First-principles data

Crystal & Space group & Case & Method & Calculated smallest direct gap [eV] \\
\hline
NaScSTe(11-20) surface & #160 & 6.0 Å thick & HSE06 hybrid DFT & 1.909 \\